Computed values

Crystal  Space group  Theory  Volume per atom [Å^3/atom]
Ac2 Cl3 N1  Ibam  r2SCAN+rVV10  26.4
Co1 F6 Hf1  C2/m  r2SCAN+U+rVV10  13.0